Calculated properties

Within HSE06 hybrid DFT, a Ge vacancy close to the interface of a Si<sub>0.5</sub>Ge<sub>0.5</sub> epilayer pseudomorphically strained to Si(001) (3.5 Å into the Si0.5Ge0.5 from interface 1, at a site bonded to 2 Ge + 2 Si) (remark: one site in one model; this method missed its lab check; includes rebonding) is found to have a vertical level above valence band of Si0.5Ge0.5 (charge -1 to -2) of 0.70 eV, a relaxation energy after the vertical transition (charge -1 to -2) of 0.29 eV, a vertical level above valence band of Si0.5Ge0.5 (charge -2 to -1) of 0.23 eV, a relaxation energy after the vertical transition (charge -2 to -1) of 0.19 eV and a mass-weighted displacement ΔQ between the charge states (-1/-2) of 7.7 amu^½ Å.